[r2SCAN ΔSCF on r2SCAN+rVV10 geometries] adsorbate-free Mo(110), surface Mo atom (bonded to 10 Mo, and to C of the adsorbate; level with the adsorbate-free surface's top heavy atom; one of 6 alike) beside reacted InMe3 (split into CH3In (on Mo) and 2 × CH3 (on Mo)), at a coverage of 0.89/nm² (remark: its lab check passed, but had no case like this; other products may be lower): core-level Mo 3d5/2 binding energy (from the Fermi level, calibrated to one measured line) = 227.76 eV, core-level Mo 3d5/2 binding-energy shift (relative to the substrate's own line) = -0.14 eV, initial-state part of the Mo 3d5/2 shift (relative to the substrate's own line) = -0.01 eV, final-state (screening) part of the Mo 3d5/2 shift (relative to the substrate's own line) = -0.13 eV